Calculated properties

r2SCAN+rVV10 predicts that Mn2Co3Al (Cmmm) (+2.25% (100) biaxial strain, out-of-plane dimension fixed) has a N(E) within ~0.2 eV of EF of 0.501 states/eV per atom, a near-EF spin polarization of 38.82 %, a largest local magnetic moment (spin contribution) of 3.088 μ_B, an energy difference ΔE with respect to the unstrained lattice of 16.96 meV/atom and a mean in-plane stress σ∥ (positive = tensile) of 9.827 GPa.